Calculated properties

Pb2BiTaO6 (Amm2, No. 38)
functional: GGA-PBEsol
hole conductivity effective mass (directional harmonic mean): 0.586 m_e

RbLiCuBr4 (I-4m2)
functional: r²SCAN
mean density of states in a window of roughly ±0.2 eV centred on E_F: 0.381 states/eV per atom

BaCaF2Cl2 (P4mm, No. 99), +0.8% uniaxial deformation along [001]
functional: LDA
calculated E_g (direct): 4.748 eV

GeSi2N4 (Pm, No. 6), -2.25% (010) biaxial strain, out-of-plane dimension fixed
functional: GGA-PBE
hole conductivity effective mass (directional harmonic mean): 1.134 m_e
average in-plane normal stress (+ tensile, − compressive): -12.63 GPa

ZrSi2O6 (C2, No. 5)
functional: GGA-PBEsol
ρ: 2.861 g/cc
mean nearest-neighbor separation: 1.662 Å
unit cell dimension a: 9.922 Å
lattice constant b: 4.904 Å
lattice constant c: 5.811 Å
conventional-cell β: 92.26 deg

Pb2SnTiO6 (Fm-3m, No. 225)
functional: GGA-PBE
frequency of the lowest Γ-point optical mode (negative values denote imaginary frequencies): -127.9 1/cm

GeSi2O6 (C222, No. 21), P = 3 GPa
functional: rigid-ion Morse (force field)
volume: 14.6 Å³/atom

CeAgCuGe2 (I-4m2, No. 119), (001) biaxial strain, ε = +1%
functional: PET-OMat-S (machine-learned potential)
volume: 19.4 Å³/atom

tungsten diselenide, two-dimensional crystal
functional: GGA-PBE
hole conductivity effective mass (directional harmonic mean): 0.432 m_e
average in-plane Young's modulus of the sheet: 115.0 N/m

ordered In0.5Ga0.5As (P3m1, No. 156)
functional: PET-MAD-S 1.6 (machine-learned potential)
volume: 25.7 Å³/atom

CuSiO3 (Pmn21), at 2 GPa
functional: PBE+D3(BJ)
mean density of states in a window of roughly ±0.2 eV centred on E_F: 0.327 states/eV per atom

BiSbSe3, two-dimensional crystal, isotropic in-plane strain of +2.25%
functional: LDA
VBM depth below vacuum: 5.93 eV

ordered Si0.5Ge0.5 (P-6m2, No. 187), (10-10) biaxial strain, ε = +2.4%
functional: Tersoff (force field)
frequency of the lowest Γ-point optical mode (negative values denote imaginary frequencies): 83.81 1/cm

ordered PbGe0.5Sn0.5 (P3m1, No. 156)
functional: GGA-PBEsol
mean density of states in a window of roughly ±0.2 eV centred on E_F: 0.237 states/eV per atom

NiCuAl4 (Cmmm, No. 65)
functional: GGA-PBEsol
ρ: 4.133 g/cc
mean nearest-neighbor separation: 2.459 Å
unit cell dimension a: 5.491 Å
lattice constant b: 8.208 Å
lattice constant c: 4.103 Å
Ni-site bond length averaged over the 10 nearest neighbours: 2.516 Å

Pb2TiMnO6 (P4/mmm, No. 123), -1.6% uniaxial deformation along [110]
functional: LDA
volume: 11.2 Å³/atom